K3Ni2F7 [I4/mmm]
functional: r²SCAN+U
electron effective mass for density of states calculations: 8.2 m₀
300 K effective density of conduction-band states NC: 5.9e+20 cm^-3
energy distance to the next-lowest conduction band with the same spin orientation: 0.00 eV
hole effective mass mp*: 43 m₀
density of states effective mass of holes: 38 m₀
valence-band effective DOS at 300 K: 5.9e+21 cm^-3

Sr2Ag2Zn [C2/m]
functional: r2SCAN
average volume of strontium atoms by Bader partitioning: 22.2 Å3
average volume of silver atoms by Bader partitioning: 34.6 Å3
average volume of zinc atoms by Bader partitioning: 23.9 Å3

Na3CrSiO4(CO3) [P21/m]
functional: HSE06
theoretical minimum direct energy gap: 4.98 eV

PdBr3 [C2/c]
functional: r²SCAN+rVV10 shifted to the HSE06 gap
theoretical excess of the optical onset over the energy gap: 0.31 eV
photon energy at which the direct absorption coefficient reaches 10 μm⁻¹: 1.45 eV
α_dir(589 nm): 69 per μm
η_max of an ideal 0.5 μm thick solar cell (direct transitions only): 24.0 %